Relaxed structures from a DFT study of interstitial O near the interface of amorphous Al2O3 on β-Ga2O3(-201)

They can include metastable forms and reference structures, such as a clean host or a free molecule. Learned potentials proposed many of the starting structures, and made any amorphous part.

A periodic cell (Al48Ga60O163, charge -2), relaxed in r2SCAN:
271
Lattice="10.5862 0 0 0.3246 10.5813 0 0 0 25.3893" pbc="T T T"
Al 0.456 9.919 0.009
Ga 5.971 8.667 0.122
Ga 3.694 6.618 0.236
Ga 9.869 2.232 0.345
Ga 7.809 0.14 0.408
Ga 1.712 4.209 0.467
O 3.397 4.827 0.837
O 5.463 6.918 0.769
O 0.421 5.496 1.05
O 7.636 9.04 0.98
O 0.983 2.642 1.062
O 8.41 6.12 1.134
O 4.773 9.943 1.072
O 9.586 0.446 1.155
O 6.655 1.443 1.242
O 6.195 4.017 1.184
O 3.899 1.902 1.256
O 2.615 7.679 1.254
O 10.504 8.468 1.261
O 1.837 10.409 1.269
O 8.777 3.377 1.361
Ga 6.463 5.855 2.028
Ga 8.711 7.996 2.147
Ga 3.222 9.263 2.13
Ga 2.079 1.582 2.207
Ga 4.365 3.736 2.158
Ga 1.052 7.174 2.235
Ga 5.064 0.815 2.498
Ga 7.259 2.88 2.53
Ga 9.385 4.928 2.464
Ga 10.859 10.095 2.604
O 2.753 3.192 3.149
O 4.943 5.314 3.138
O 7.141 7.335 3.125
O 3.267 0.339 3.226
O 9.917 6.706 3.221
O 7.681 4.643 3.336
O 5.538 2.505 3.401
O 2.091 6.012 3.406
O 4.3 8.165 3.38
O 1.498 8.808 3.373
O 9.293 9.396 3.419
O 6.532 10.177 3.364
O 0.647 1.055 3.467
O 8.385 1.709 3.523
O 10.546 3.895 3.51
Ga 3.79 6.49 3.979
Ga 6.001 8.513 3.975
Ga 7.828 0.061 4.111
Ga 1.666 4.345 4.071
Ga 10.028 2.243 4.159
Ga 3.113 0.488 5.09
Ga 9.77 6.906 5.101
Ga 7.611 4.773 5.205
Ga 1.373 8.935 5.225
O 4.875 0.731 5.359
Ga 5.511 2.468 5.468
O 9.334 5.222 5.639
O 7.264 3.06 5.657
O 0.877 7.255 5.704
O 3.063 9.381 5.702
O 7.68 0.147 5.918
O 1.563 4.487 5.927
O 3.688 6.573 5.875
O 5.863 8.631 5.856
O 10.811 10.163 5.937
O 2.117 1.7 6.005
O 9.991 2.422 5.97
O 4.304 3.761 5.995
O 6.441 5.932 5.966
O 8.62 8.028 5.964
Ga 6.2 10.389 6.776
Ga 10.381 4.164 6.907
Ga 4.083 8.328 6.939
Ga 0.497 1.152 6.983
Ga 2.758 3.221 7.045
Ga 4.906 5.321 6.985
Ga 1.933 6.233 6.956
Ga 7.071 7.462 6.984
Ga 9.229 9.622 6.957
Ga 8.028 2.103 7.22
O 6.087 1.617 7.26
O 9.341 0.778 7.925
O 8.862 3.729 7.91
O 4.692 9.891 7.916
O 0.983 2.931 8.001
O 3.138 5.034 8.001
O 0.388 5.691 7.987
O 5.278 7.121 7.981
O 2.516 7.794 7.955
O 7.416 9.268 7.967
O 1.556 0.079 8.203
O 10.259 8.539 8.198
O 5.941 4.301 8.259
O 8.076 6.425 8.266
O 3.776 2.229 8.353
Ga 3.259 0.528 8.751
Ga 5.613 2.538 8.849
Ga 9.787 6.855 8.771
Ga 1.362 8.994 8.755
Ga 7.636 4.707 8.852
O 7.473 2.07 9.133
Ga 8.97 1.081 9.824
Ga 5.158 7.26 9.848
Ga 7.307 9.402 9.829
Ga 0.76 3.073 9.851
Ga 2.986 5.16 9.867
O 0.199 1.403 10.351
O 6.84 7.718 10.425
O 8.982 9.885 10.379
O 2.452 3.51 10.451
O 4.67 5.6 10.465
O 5.826 0.028 10.626
O 3.08 0.652 10.627
O 3.986 8.46 10.609
O 1.22 9.13 10.621
O 5.309 2.776 10.745
O 10.201 4.263 10.684
O 7.497 4.867 10.726
O 1.827 6.371 10.655
O 9.659 7.021 10.651
O 8.303 1.906 11.401
Ga 1.27 0.349 11.578
Ga 10.036 8.821 11.622
Ga 4.597 10.008 11.63
Ga 3.522 2.438 11.655
Ga 5.697 4.533 11.745
Ga 0.263 5.811 11.681
Ga 7.877 6.657 11.69
Ga 2.424 7.919 11.651
Ga 6.445 1.523 11.761
Ga 8.702 3.732 11.842
O 1.959 1.842 12.628
O 8.51 8.201 12.647
O 10.626 10.38 12.605
O 4.104 3.986 12.703
O 6.308 6.114 12.705
O 2.83 9.647 12.659
O 4.679 1.193 12.756
O 9.099 5.482 12.817
O 0.661 7.588 12.768
O 6.881 3.403 12.865
O 1.299 4.755 12.887
O 5.633 8.932 12.852
O 3.431 6.898 12.959
O 7.337 0.441 13.073
O 9.755 2.79 13.131
Ga 9.085 1.065 13.171
Ga 0.904 3.065 13.47
Ga 2.969 5.204 13.472
Ga 5.132 7.29 13.471
Ga 7.329 9.302 13.459
Al 2.77 9.773 14.42
Al 4.655 1.242 14.55
Al 6.835 3.453 14.628
Al 9.106 5.528 14.636
Al 0.54 7.666 14.573
O 4.421 10.185 14.97
O 1.288 0.296 15.147
O 9.06 1.039 15.149
O 6.249 1.83 15.099
O 10.749 6.007 15.131
O 2.138 8.273 15.145
O 8.486 3.941 15.192
O 0.814 3.019 15.313
O 5.619 4.611 15.278
O 2.867 5.092 15.287
O 7.985 6.722 15.344
O 5.293 7.411 15.325
O 7.234 9.471 15.302
O 3.517 2.341 15.389
O 9.97 8.779 15.377
Al 1.863 1.746 16.047
Al 6.405 6.151 15.995
Al 7.332 0.688 16.075
Al 4.044 3.939 16.119
Al 10.492 10.401 16.097
Al 9.623 2.744 16.212
Al 5.535 9.076 16.179
Al 1.331 5.144 16.434
Al 8.452 8.327 16.429
Al 2.317 8.319 16.943
O 5.628 0.117 17.1
O 0.093 1.389 17.119
O 7.978 2.231 17.137
O 10.442 4.203 17.215
O 8.717 10.202 17.214
O 1.496 6.789 17.347
O 6.713 8.041 17.347
O 3.92 9.053 17.276
O 6.92 5.257 17.43
O 1.015 9.462 17.433
O 2.636 4.188 17.453
O 2.586 1.041 17.574
O 5.084 3.522 17.694
O 9.3 7.209 17.712
Al 4.072 0.142 17.938
Al 6.962 3.412 18.121
Al 1.04 0.417 18.278
Al 8.211 5.952 18.378
Al 3.799 4.12 18.74
Al 0.322 7.431 18.682
Al 7.791 0.576 18.775
Al 10.201 4.112 18.939
O 8.449 4.266 19.026
Al 6.621 8.283 19.113
O 6.608 1.926 19.2
O 10.696 5.756 19.567
O 2.097 7.91 19.638
O 4.35 0.453 19.687
O 4.17 5.566 19.674
O 7.48 6.823 19.731
O 4.918 8.349 19.719
O 7.545 9.651 19.679
O 9.145 0.7 19.86
O 0.458 2.881 19.872
O 10.295 8.592 19.92
O 1.162 0.174 19.951
O 3.479 2.949 20.024
Al 3.605 7.183 20.119
Al 5.203 2.072 20.301
Al 1.93 3.068 20.836
Al 9.045 9.621 20.846
Al 4.407 9.718 20.808
Al 10.519 1.277 20.894
Al 1.224 9.108 20.854
O 5.81 3.723 20.994
Al 0.323 5.825 21.313
Al 5.025 5.3 21.353
Al 7.985 6.502 21.399
O 1.66 4.66 21.684
O 9.236 5.242 21.84
O 4.088 6.868 21.803
O 2.913 9.433 21.778
O 8.641 8.041 21.924
O 10.593 10.247 21.905
O 5.384 1.481 21.996
O 1.575 1.818 21.965
O 0.905 7.327 22.004
O 6.406 6.239 22.077
O 5.551 9.321 22.084
O 9.491 2.212 22.222
O 8.141 10.572 22.287
Al 6.166 0.076 22.747
Al 5.612 3.137 22.796
O 4.293 4.416 22.787
Al 5.485 7.646 22.829
Al 8.889 3.732 22.899
Al 9.257 0.645 23.208
Al 2.647 4.749 23.186
O 7.199 3.708 23.514
Al 3.116 9.411 23.57
Al 1.75 1.706 23.69
Al 0.992 7.363 23.738
Al 8.631 8.271 23.681
O 6.919 7.949 23.983
O 3.078 0.529 24.113
O 2.074 3.393 24.16
O 2.209 6.13 24.213
O 9.876 7.021 24.226
O 4.281 8.16 24.183
O 1.532 8.949 24.245
O 0.24 1.015 24.342
O 5.288 2.411 24.431
O 9.777 4.136 24.386
O 9.421 9.714 24.37
O 6.234 10.493 24.5
O 8.268 1.652 24.653
Al 4.522 0.953 25.183
Al 6.837 2.875 25.193
Al 9.606 5.635 25.286

A periodic cell (Al48Ga60O163), relaxed in r2SCAN:
271
Lattice="10.5862 0 0 0.3246 10.5813 0 0 0 25.3893" pbc="T T T"
Al 0.467 9.936 0.023
Ga 5.976 8.681 0.127
Ga 3.689 6.656 0.214
Ga 9.884 2.258 0.343
Ga 7.836 0.147 0.417
Ga 1.697 4.236 0.438
O 3.387 4.855 0.818
O 5.457 6.94 0.787
O 7.613 9.078 1.033
O 0.992 2.671 1.079
O 0.408 5.519 1.064
O 4.771 9.949 1.102
O 9.6 0.471 1.174
O 3.885 1.908 1.233
O 6.209 4.02 1.158
O 8.396 6.137 1.158
O 6.657 1.434 1.26
O 2.621 7.692 1.277
O 10.501 8.498 1.299
O 1.86 10.429 1.303
O 8.815 3.392 1.399
Ga 6.466 5.883 2.026
Ga 4.35 3.76 2.083
Ga 2.09 1.598 2.219
Ga 1.052 7.183 2.232
Ga 8.702 8.024 2.176
Ga 3.223 9.272 2.165
Ga 5.079 0.789 2.414
Ga 7.276 2.902 2.481
Ga 9.387 4.95 2.477
Ga 10.856 10.109 2.621
O 4.948 5.306 3.13
O 2.776 3.207 3.16
O 9.913 6.727 3.238
O 7.135 7.36 3.156
O 3.329 0.382 3.293
O 5.507 2.523 3.324
O 7.673 4.642 3.354
O 2.086 6.029 3.421
O 4.301 8.184 3.418
O 1.51 8.831 3.394
O 0.648 1.071 3.477
O 10.54 3.923 3.544
O 9.274 9.442 3.451
O 6.467 10.25 3.504
O 8.342 1.758 3.573
Ga 3.796 6.493 3.96
Ga 6 8.531 4.02
Ga 7.806 0.1 4.144
Ga 10.023 2.259 4.125
Ga 1.672 4.356 4.061
Ga 3.212 0.525 5.149
Ga 9.774 6.913 5.107
Ga 5.383 2.654 5.184
Ga 7.586 4.774 5.216
Ga 1.411 8.957 5.234
O 4.912 0.96 5.706
O 7.087 3.077 5.702
O 9.305 5.231 5.658
O 0.874 7.285 5.724
O 3.091 9.437 5.748
O 1.512 4.49 5.928
O 3.685 6.603 5.867
O 8.618 8.061 5.945
O 5.879 8.707 5.903
O 7.705 0.262 5.983
O 2.09 1.723 5.968
O 9.899 2.381 5.966
O 4.24 3.843 5.954
O 6.432 5.962 5.959
O 10.818 10.167 5.954
Ga 10.32 4.178 6.935
Ga 1.919 6.243 6.95
Ga 4.125 8.356 6.937
Ga 0.525 1.141 6.955
Ga 8.122 2.056 6.987
Ga 2.696 3.257 6.991
Ga 4.878 5.379 6.957
Ga 7.075 7.486 6.979
Ga 9.255 9.589 6.953
Ga 6.272 10.492 6.965
O 8.719 3.682 7.828
O 9.346 0.77 7.959
O 6.561 1.465 7.972
O 0.911 2.91 7.989
O 3.114 5.023 7.989
O 0.365 5.686 7.99
O 5.288 7.125 7.98
O 2.557 7.78 7.954
O 7.467 9.248 7.991
O 4.728 9.902 7.981
O 1.545 0.07 8.22
O 3.739 2.196 8.226
O 5.907 4.327 8.241
O 8.094 6.434 8.245
O 10.299 8.531 8.199
Ga 3.246 0.511 8.771
Ga 5.43 2.644 8.801
Ga 7.605 4.74 8.843
Ga 9.79 6.864 8.806
Ga 1.413 8.951 8.77
Ga 9.338 0.673 9.786
Ga 0.733 3.07 9.843
Ga 5.154 7.244 9.842
Ga 7.302 9.387 9.85
Ga 2.964 5.144 9.855
O 8.248 2.83 10.15
O 0.301 1.364 10.414
O 2.457 3.466 10.4
O 4.649 5.585 10.445
O 6.812 7.727 10.448
O 9.045 9.653 10.384
O 3.1 0.637 10.637
O 7.87 1.507 10.573
O 10.263 4.338 10.636
O 3.971 8.424 10.608
O 1.253 9.101 10.632
O 6.103 10.53 10.643
O 5.299 2.761 10.669
O 7.435 5.06 10.705
O 1.836 6.359 10.656
O 9.677 7 10.68
Ga 1.341 0.279 11.636
Ga 4.591 9.936 11.633
Ga 3.49 2.42 11.654
Ga 8.69 3.83 11.719
Ga 5.693 4.545 11.703
Ga 0.29 5.805 11.69
Ga 7.842 6.684 11.714
Ga 2.447 7.871 11.666
Ga 10.073 8.704 11.691
Ga 6.338 1.472 11.751
O 1.954 1.812 12.643
O 10.665 10.296 12.607
O 6.94 3.271 12.703
O 4.119 3.951 12.663
O 8.51 8.164 12.706
O 2.854 9.605 12.68
O 4.673 1.174 12.75
O 9.672 2.578 12.77
O 9.111 5.44 12.802
O 6.301 6.062 12.758
O 0.683 7.542 12.802
O 7.457 0.418 12.887
O 1.282 4.685 12.87
O 5.638 8.896 12.869
O 3.432 6.841 12.966
Ga 9.166 0.907 13.327
Ga 0.776 3.003 13.374
Ga 2.956 5.136 13.467
Ga 5.124 7.256 13.504
Ga 7.328 9.32 13.451
Al 6.869 3.381 14.517
Al 2.776 9.73 14.452
Al 4.637 1.21 14.555
Al 9.124 5.507 14.621
Al 0.553 7.645 14.621
O 6.272 1.766 14.996
O 4.427 10.15 14.962
O 1.272 0.246 15.142
O 8.526 3.877 15.061
O 10.762 5.98 15.13
O 9.063 0.988 15.173
O 0.699 2.909 15.202
O 5.651 4.523 15.208
O 2.155 8.236 15.178
O 2.867 5.048 15.276
O 7.993 6.682 15.336
O 5.307 7.367 15.35
O 7.24 9.482 15.284
O 3.495 2.314 15.369
O 9.968 8.758 15.403
Al 6.414 6.061 15.928
Al 1.821 1.719 16.01
Al 7.287 0.683 16.118
Al 4.045 3.897 16.111
Al 9.62 2.736 16.204
Al 5.544 9.052 16.194
Al 10.482 10.361 16.166
Al 8.44 8.3 16.442
Al 1.349 5.165 16.457
Al 2.327 8.317 16.988
O 5.62 0.146 17.062
O 0.09 1.382 17.118
O 7.956 2.267 17.055
O 10.467 4.176 17.181
O 8.708 10.214 17.238
O 3.934 9.056 17.281
O 2.635 4.181 17.444
O 6.912 5.246 17.404
O 1.489 6.788 17.353
O 6.736 8.091 17.362
O 2.581 1.042 17.549
O 1.018 9.465 17.455
O 5.079 3.51 17.668
O 9.295 7.191 17.711
Al 4.072 0.155 17.926
Al 6.963 3.402 18.092
Al 1.053 0.433 18.291
Al 8.195 5.941 18.371
Al 3.802 4.117 18.732
Al 0.311 7.417 18.695
Al 7.787 0.534 18.826
Al 10.21 4.099 18.916
O 8.456 4.25 18.984
Al 6.618 8.27 19.132
O 6.619 1.91 19.169
O 10.697 5.741 19.557
O 2.098 7.906 19.622
O 4.358 0.445 19.673
O 4.172 5.563 19.665
O 7.473 6.802 19.732
O 4.916 8.34 19.724
O 7.539 9.633 19.718
O 9.145 0.687 19.886
O 0.461 2.868 19.855
O 10.292 8.581 19.927
O 1.164 0.168 19.958
O 3.484 2.938 20.007
Al 3.601 7.175 20.122
Al 5.21 2.064 20.283
Al 1.934 3.063 20.821
Al 4.406 9.714 20.803
Al 10.525 1.271 20.906
Al 1.226 9.1 20.852
Al 9.052 9.602 20.874
O 5.814 3.718 20.97
Al 5.029 5.296 21.342
Al 0.324 5.816 21.306
Al 7.985 6.492 21.404
O 1.663 4.654 21.67
O 9.239 5.235 21.839
O 4.083 6.856 21.807
O 2.909 9.421 21.772
O 8.641 8.03 21.931
O 10.596 10.236 21.922
O 5.395 1.472 21.979
O 1.57 1.818 21.956
O 0.903 7.32 22
O 6.405 6.235 22.084
O 5.539 9.315 22.091
O 9.495 2.207 22.235
O 8.142 10.552 22.318
Al 6.159 0.066 22.749
Al 5.61 3.133 22.766
O 4.292 4.404 22.768
Al 5.481 7.639 22.832
Al 8.893 3.732 22.898
Al 9.26 0.645 23.217
Al 2.65 4.755 23.169
O 7.196 3.702 23.493
Al 3.104 9.404 23.562
Al 1.741 1.714 23.679
Al 0.98 7.364 23.734
Al 8.627 8.285 23.682
O 6.917 7.959 23.997
O 3.06 0.525 24.101
O 2.066 3.401 24.149
O 2.194 6.126 24.214
O 9.867 7.035 24.24
O 4.268 8.15 24.193
O 1.526 8.947 24.259
O 0.24 1.023 24.356
O 5.277 2.415 24.41
O 9.762 4.14 24.406
O 9.413 9.725 24.402
O 6.204 10.495 24.504
O 8.264 1.669 24.675
Al 4.494 0.968 25.144
Al 6.826 2.879 25.15
Al 9.588 5.65 25.296

A periodic cell (Al48Ga60O163), relaxed in r2SCAN:
271
Lattice="10.5862 0 0 0.3246 10.5813 0 0 0 25.3893" pbc="T T T"
Al 0.465 9.931 0.018
Ga 5.976 8.673 0.125
Ga 3.694 6.643 0.21
Ga 9.883 2.248 0.34
Ga 7.832 0.14 0.41
Ga 1.7 4.226 0.441
O 3.389 4.845 0.819
O 5.46 6.929 0.783
O 7.615 9.068 1.027
O 0.991 2.662 1.077
O 0.413 5.511 1.058
O 4.772 9.94 1.093
O 9.598 0.461 1.171
O 3.884 1.9 1.227
O 6.21 4.015 1.156
O 8.4 6.132 1.15
O 6.655 1.429 1.253
O 2.624 7.679 1.267
O 10.504 8.483 1.287
O 1.859 10.416 1.293
O 8.814 3.386 1.39
Ga 6.466 5.872 2.023
Ga 4.35 3.751 2.085
Ga 2.092 1.585 2.208
Ga 1.057 7.168 2.222
Ga 8.706 8.008 2.161
Ga 3.225 9.258 2.152
Ga 5.075 0.78 2.408
Ga 7.272 2.896 2.476
Ga 9.39 4.942 2.467
Ga 10.863 10.091 2.612
O 4.951 5.294 3.133
O 2.777 3.192 3.159
O 9.918 6.713 3.232
O 7.139 7.347 3.15
O 3.321 0.362 3.275
O 5.504 2.513 3.318
O 7.677 4.638 3.343
O 2.091 6.017 3.419
O 4.302 8.168 3.411
O 1.517 8.809 3.378
O 9.28 9.419 3.435
O 0.655 1.056 3.466
O 8.346 1.745 3.548
O 10.547 3.918 3.53
O 6.466 10.231 3.478
Ga 3.8 6.48 3.965
Ga 6.001 8.517 4.008
Ga 7.81 0.083 4.101
Ga 10.028 2.251 4.092
Ga 1.677 4.345 4.062
Ga 3.197 0.505 5.128
Ga 9.777 6.888 5.099
Ga 5.377 2.633 5.184
Ga 7.583 4.77 5.202
Ga 1.426 8.916 5.216
O 4.898 0.93 5.657
O 7.092 3.066 5.661
O 9.303 5.21 5.658
O 0.874 7.257 5.726
O 3.096 9.415 5.738
O 7.707 0.225 5.933
O 9.912 2.373 5.93
O 1.518 4.475 5.929
O 3.686 6.59 5.872
O 8.62 8.027 5.948
O 5.88 8.69 5.894
O 10.836 10.129 5.914
O 2.098 1.71 5.965
O 4.243 3.827 5.96
O 6.431 5.946 5.965
Ga 0.53 1.112 6.915
Ga 8.119 2.018 6.912
Ga 10.327 4.149 6.922
Ga 4.116 8.337 6.941
Ga 9.263 9.569 6.918
Ga 6.256 10.453 6.913
Ga 2.705 3.24 7.004
Ga 4.885 5.355 6.971
Ga 1.921 6.224 6.954
Ga 7.074 7.468 6.987
O 6.508 1.443 7.837
O 8.73 3.627 7.818
O 9.374 0.726 7.854
O 0.916 2.902 7.987
O 3.122 5.019 7.993
O 0.363 5.659 7.999
O 5.289 7.116 7.982
O 2.542 7.773 7.958
O 7.469 9.236 7.979
O 4.724 9.885 7.976
O 1.545 0.066 8.211
O 3.755 2.192 8.242
O 5.924 4.295 8.246
O 8.09 6.398 8.25
O 10.277 8.529 8.215
Ga 3.247 0.507 8.759
Ga 5.473 2.6 8.816
Ga 7.63 4.694 8.833
Ga 9.785 6.848 8.788
Ga 1.396 8.956 8.763
Ga 9.291 0.833 9.683
O 8.011 2.206 9.699
Ga 0.738 3.093 9.843
Ga 5.165 7.267 9.845
Ga 7.316 9.428 9.835
Ga 2.977 5.169 9.859
O 0.276 1.395 10.408
O 2.449 3.498 10.402
O 4.664 5.605 10.444
O 6.845 7.743 10.415
O 9.012 9.862 10.414
O 5.844 0.042 10.646
O 3.106 0.659 10.631
O 3.987 8.457 10.611
O 1.236 9.122 10.628
O 5.3 2.78 10.691
O 10.174 4.271 10.671
O 7.473 4.903 10.709
O 1.819 6.369 10.654
O 9.657 7.021 10.665
O 8.048 2.122 11.143
Ga 1.33 0.314 11.629
Ga 4.61 9.989 11.622
Ga 3.492 2.453 11.652
Ga 5.684 4.562 11.74
Ga 0.262 5.808 11.683
Ga 7.859 6.689 11.69
Ga 2.436 7.902 11.664
Ga 10.065 8.775 11.662
Ga 6.35 1.539 11.826
Ga 8.664 3.812 11.865
O 1.959 1.843 12.638
O 10.675 10.331 12.626
O 4.087 3.994 12.663
O 6.3 6.132 12.694
O 8.508 8.214 12.659
O 2.852 9.64 12.671
O 4.675 1.211 12.769
O 9.095 5.482 12.823
O 0.668 7.57 12.785
O 6.857 3.408 12.867
O 1.277 4.722 12.869
O 5.652 8.95 12.852
O 7.461 0.47 12.956
O 9.709 2.654 12.961
O 3.437 6.883 12.958
Ga 9.188 0.946 13.358
Ga 0.836 3.041 13.44
Ga 2.946 5.191 13.475
Ga 5.133 7.306 13.484
Ga 7.342 9.353 13.455
Al 2.767 9.77 14.444
Al 4.635 1.249 14.576
Al 6.838 3.449 14.641
Al 0.543 7.673 14.604
Al 9.106 5.542 14.652
O 4.419 10.187 14.966
O 6.256 1.809 15.061
O 8.514 3.927 15.138
O 10.75 6.011 15.134
O 1.275 0.291 15.151
O 9.068 1.014 15.208
O 2.142 8.272 15.164
O 0.745 2.975 15.268
O 5.616 4.608 15.276
O 2.849 5.085 15.283
O 7.978 6.728 15.345
O 5.293 7.419 15.328
O 7.236 9.506 15.291
O 3.497 2.352 15.389
O 9.965 8.786 15.4
Al 1.836 1.748 16.045
Al 6.399 6.151 15.999
Al 7.29 0.701 16.133
Al 4.034 3.944 16.131
Al 9.621 2.763 16.236
Al 5.531 9.085 16.184
Al 10.484 10.385 16.177
Al 8.443 8.324 16.445
Al 1.335 5.176 16.458
Al 2.319 8.334 16.972
O 5.621 0.142 17.085
O 0.092 1.403 17.142
O 7.957 2.276 17.092
O 10.454 4.207 17.211
O 8.701 10.215 17.249
O 6.712 8.065 17.348
O 3.924 9.069 17.278
O 6.925 5.262 17.427
O 1.486 6.806 17.352
O 2.636 4.205 17.455
O 1.019 9.483 17.454
O 2.585 1.057 17.571
O 5.081 3.523 17.694
O 9.295 7.209 17.716
Al 4.069 0.158 17.941
Al 6.959 3.416 18.126
Al 1.054 0.444 18.303
Al 8.214 5.947 18.387
Al 3.799 4.123 18.747
Al 0.316 7.428 18.7
Al 7.781 0.544 18.833
Al 10.205 4.107 18.941
O 8.453 4.257 19.019
Al 6.612 8.27 19.126
O 6.614 1.913 19.188
O 10.69 5.753 19.567
O 2.092 7.908 19.632
O 4.352 0.45 19.686
O 4.168 5.57 19.675
O 7.475 6.812 19.736
O 4.911 8.344 19.722
O 7.534 9.633 19.712
O 9.142 0.687 19.89
O 0.459 2.87 19.866
O 10.291 8.588 19.93
O 1.163 0.171 19.968
O 3.478 2.942 20.019
Al 3.596 7.181 20.128
Al 5.202 2.068 20.291
Al 1.93 3.066 20.832
Al 4.404 9.715 20.808
Al 10.523 1.271 20.911
Al 1.223 9.102 20.861
Al 9.049 9.604 20.872
O 5.809 3.722 20.974
Al 5.026 5.301 21.348
Al 0.322 5.824 21.314
Al 7.983 6.495 21.406
O 1.659 4.658 21.677
O 9.238 5.238 21.845
O 4.084 6.863 21.812
O 2.909 9.422 21.777
O 8.642 8.032 21.932
O 10.595 10.237 21.926
O 5.392 1.476 21.985
O 1.568 1.818 21.962
O 0.904 7.326 22.005
O 6.405 6.236 22.085
O 5.541 9.316 22.092
O 9.493 2.207 22.235
O 8.141 10.555 22.313
Al 6.16 0.069 22.747
Al 5.61 3.137 22.77
O 4.292 4.41 22.775
Al 5.484 7.64 22.832
Al 8.893 3.732 22.897
Al 9.257 0.644 23.215
Al 2.649 4.753 23.174
O 7.197 3.702 23.495
Al 3.108 9.402 23.565
Al 1.743 1.71 23.683
Al 0.984 7.364 23.738
Al 8.628 8.28 23.682
O 6.919 7.955 23.995
O 3.063 0.524 24.101
O 2.069 3.397 24.152
O 2.198 6.125 24.216
O 9.87 7.031 24.237
O 4.272 8.15 24.194
O 1.529 8.946 24.258
O 0.239 1.02 24.356
O 5.278 2.416 24.412
O 9.767 4.136 24.401
O 9.412 9.721 24.398
O 6.21 10.494 24.502
O 8.264 1.664 24.67
Al 4.499 0.965 25.14
Al 6.829 2.875 25.149
Al 9.593 5.644 25.29
